DFT results

formula  symmetry  system  functional  net magnetic moment μ [μ_B/atom]  measured
tetragonal Sc₄CoNi₃  P4/mmm, tetragonal  (110)-oriented surface, 8.8 Å film  PBEsol  0.00  -
TmMn2Ge2  I4/mmm  (100) surface, 3.9 Å film  PBEsol  1.50  -
hexagonal Sc₂Fe₃Si  P6₃/mmc, hexagonal  (101̄0)-oriented surface, 4.2 Å film  HSE06  1.04  -
L21 GdPd₂In  -  (110)-oriented surface, 4.8 Å film  HSE06  1.80  -
FeB  Pnma  -  OFR2  0.58  saturation moment per atom 0.56 μB (FeB type, bulk magnetic measurements)
tetragonal Cs₂VCl₄Br₂  I4/mmm, tetragonal  -  r²SCAN  0.11  -
tetragonal Fe₆NiPt  P4/mmm, tetragonal  -  SCAN  2.32  -
NpSe  Fm-3m  (110) surface, 10.1 Å film  LDA  2.12  -
orthorhombic H₂MnOCl₂  Pnma, orthorhombic  (100)-oriented surface, 13.3 Å film  HSE06  0.83  -
tetragonal Fe₂Co₄InGa  P4/mmm, tetragonal  -  r²SCAN  1.33  -
FeCo2B  -  (010) film, about 10 Å thick  HSE06  1.54  -
tetragonal Ni₅Cu  P4/mmm, tetragonal  (101)-oriented surface, 4.8 Å film  PBEsol+SOC  0.54  -